{"compound": "Nb2GeO6", "space_group": "C2/c", "method": "MACE-MPA-0 (machine-learned potential)", "lowest optical phonon at the zone centre (negative if imaginary) [cm⁻¹]": -57.15}
{"compound": "monoclinic C8H5NiS5", "space_group": "P2_1", "system": "at 1.5 GPa", "method": "r2SCAN+D3(BJ)", "lowest optical phonon at the zone centre (negative if imaginary) [cm⁻¹]": 27.62}
{"compound": "trigonal KMnVF6", "space_group": "P312", "method": "CHGNet 0.3.0 (machine-learned potential)", "lowest optical phonon at the zone centre (negative if imaginary) [cm⁻¹]": 78.64}
{"compound": "rhombohedral Y5Mn3Sb8", "space_group": "R-3m", "method": "MACE-MPA-0 (machine-learned potential)", "lowest optical phonon at the zone centre (negative if imaginary) [cm⁻¹]": 26.76}
{"compound": "Ti5Fe4Ir", "space_group": "P4/mmm", "method": "GGA-PBEsol", "lowest optical phonon at the zone centre (negative if imaginary) [cm⁻¹]": 61.23}
{"compound": "hexagonal LaCuGe", "space_group": "P-6m2", "system": "+1.5% biaxial strain in the (0001) plane", "method": "vdW-DF3-opt1", "lowest optical phonon at the zone centre (negative if imaginary) [cm⁻¹]": 97.90}
{"compound": "tetragonal CuGaSiTe4", "space_group": "I-4", "method": "PBEsol+D3(BJ)", "lowest optical phonon at the zone centre (negative if imaginary) [cm⁻¹]": 60.06}
{"compound": "orthorhombic KTlCdZrS4", "space_group": "I222", "method": "PET-OMat-S+D3(BJ) (machine-learned potential)", "lowest optical phonon at the zone centre (negative if imaginary) [cm⁻¹]": 30.33}